[r2SCAN+rVV10//rev-vdW-DF2] H2 adsorbed on Ru(0001) precovered with 1.3 cymene per nm², 1.59 nm² cell, cymene: p-cymene (remark: the same calculation in rev-vdW-DF2 missed its lab check on clean surfaces; an adsorbed state may be short-lived; it may split as it lands; the clean surface's cell may differ in width): adsorption energy penalty vs. the clean surface (positive = weaker binding) = 0.11 eV
[r2SCAN+rVV10//rev-vdW-DF2] NH2NH adsorbed on Mo(110) precovered with 1.7 PhEt per nm², 1.75 nm² cell, PhEt: ethylbenzene (remark: the same calculation in rev-vdW-DF2 missed its lab check on clean surfaces; the search may have missed a lower arrangement of the layer; the clean surface's cell may differ in width): adsorption energy penalty vs. the clean surface (positive = weaker binding) = 0.25 eV
[RPBE//rev-vdW-DF2] N2 adsorbed on Rh(111) precovered with 7.0 Cl per nm², 1.01 nm² cell (remark: the same calculation in rev-vdW-DF2 missed its lab check on clean surfaces; it binds differently on the clean surface): adsorption energy penalty vs. the clean surface (positive = weaker binding) = 0.25 eV
[rev-vdW-DF2] SiHCl3 adsorbed on Co/Si-terminated CoSi(100) precovered with 7.7 O per nm², 1.17 nm² cell (remark: this method missed its lab check on clean surfaces; the surface itself rearranges; the layer rearranges into a lower form than its reference; an adsorbed state may be short-lived; it may split as it lands; a pose with a barely broken bond is lower; the layer has a lower arrangement that the search missed; it binds differently on the clean surface): adsorption energy penalty vs. the clean surface (positive = weaker binding) = 0.35 eV
[r2SCAN+rVV10//rev-vdW-DF2] HCHO on CH-precovered Ir(111) (3.9 CH/nm²), supercell area of 1.03 nm² (remark: the same calculation in rev-vdW-DF2 missed its lab check on clean surfaces; an adsorbed state may be short-lived): adsorption energy penalty vs. the clean surface (positive = weaker binding) = 0.25 eV
[RPBE//rev-vdW-DF2] Cu(acac)2 adsorbed on Al-terminated θ-CuAl2(001) precovered with 5.5 CH3 per nm², 1.83 nm² cell, acac: acetylacetonate (remark: the same calculation in rev-vdW-DF2 missed its lab check on clean surfaces; a bond is so stretched that an adsorbate may be little more than its pieces; the layer rearranges into a higher form than its reference, and a lower one may exist; it may split as it lands): adsorption energy penalty vs. the clean surface (positive = weaker binding) = 2.30 eV
[rev-vdW-DF2] atomic H adsorbed on Ni/Si-terminated NiSi(111) precovered with 1.9 (Cp) per nm², supercell area of 1.54 nm² (remark: this method missed its lab check on clean surfaces; the clean surface's cell may differ in width): adsorption energy penalty vs. the clean surface (positive = weaker binding) = 0.02 eV
[RPBE//rev-vdW-DF2] Ni(cyclo[CCHCHCHCH]) adsorbed on Al/Ni-terminated NiAl(110) precovered with 3.2 I per nm², 0.94 nm² cell (remark: the same calculation in rev-vdW-DF2 missed its lab check on clean surfaces; it binds differently on the clean surface): adsorption energy penalty vs. the clean surface (positive = weaker binding) = 0.30 eV